First-principles data

Ge1 Ni2 (P63/mmc), ε_biax = -2% in the (0001) plane by r2SCAN meta-GGA => electronic density of states near the Fermi level (within about 0.2 eV) 0.587 states/eV per atom
Mo1 Re1 S2 Se2 (P-6m2), ε_biax = +1.6% in the (0001) plane by DFT-LDA => electronic density of states near the Fermi level (within about 0.2 eV) 0.465 states/eV per atom
B27 TiSi by DFT-LDA => electronic density of states near the Fermi level (within about 0.2 eV) 0.291 states/eV per atom
TaW7 (C2/m), -2.25% biaxial strain in the (001) plane by DFT (PBEsol) => electronic density of states near the Fermi level (within about 0.2 eV) 0.395 states/eV per atom, strain energy per atom 27.37 meV per atom, average of the two in-plane principal stresses (tension taken as positive) -12.20 GPa
La3AlC (Pm-3m) by LAK => electronic density of states near the Fermi level (within about 0.2 eV) 0.527 states/eV per atom
AuCu3-type YIn3 (Pm-3m) by r2SCAN meta-GGA => electronic density of states near the Fermi level (within about 0.2 eV) 0.453 states/eV per atom, G_Hill 28.11 GPa, polycrystalline Young's modulus (Hill) 73.00 GPa, elastic constant C11 97.21 GPa, elastic constant C12 41.92 GPa, elastic constant C44 28.43 GPa
C1 Hf1 N1 Nb1 (P4/mmm) by LDA+SOC => electronic density of states near the Fermi level (within about 0.2 eV) 0.344 states/eV per atom, mean Fermi velocity ⟨vF⟩ 8.181 10⁵ m/s
Cu1 Mg1 Zn1 (Imma) by DFT-LDA => electronic density of states near the Fermi level (within about 0.2 eV) 0.231 states/eV per atom